DFT results

r2SCAN molecular dynamics predicts that the recoil ejection of SiH2 from the surface of Si(100)-(2×1):H surface (initially one H per dimer atom) with HCl added at a coverage of 1.7 nm⁻² (6.457 eV of recoil energy imparted along the outward normal to the entire SiH₂ moiety, attached via 2 Si–Si bonds with its Si lying 1.82 Å beneath the topmost atom, 1.18 nm² simulation cell, 0 K, single run) has a greatest force pulling the SiH2 back of 3.58 eV/Å, a rise of the SiH2 at the greatest force of 0.97 Å, an angle of its flight from the normal (as the SiH2 comes clear) of 9 degrees, a kinetic energy of its lateral motion (as the SiH2 comes clear) of 0.00 eV, a kinetic energy of its rotation and vibration (as the SiH2 comes clear) of 0.30 eV and a kinetic energy of the slab (as the SiH2 comes clear) of 0.67 eV.